1. MgNiIn2 (Cmcm): r2SCAN, from the optical spectrum free-carrier plasma frequency ω$_p$ 5.51 eV
2. AlPtSc (Pnma), wavelength: 633, thickness: 10: PBE, from the optical spectrum free-carrier plasma frequency ω$_p$ 3.59 eV
3. Ni$_3$CoP$_{12}$ (R$\bar{3}$): r2SCAN, from the optical spectrum free-carrier plasma frequency ω$_p$ 2.72 eV
4. OsLi$_3$O$_4$ (Cmmm): r2SCAN, from the optical spectrum free-carrier plasma frequency ω$_p$ 2.34 eV